Calculated properties

BaMn(SeO4)2 (R-3) by r2SCAN+U -> electrons per atom (filled shells, O 2p) 4.9, band centre from the valence band top (filled shells, O 2p) -3.47 eV
RbNa4I5 (C2/m) by r2SCAN+rVV10 -> volume 35.8 Å³ per atom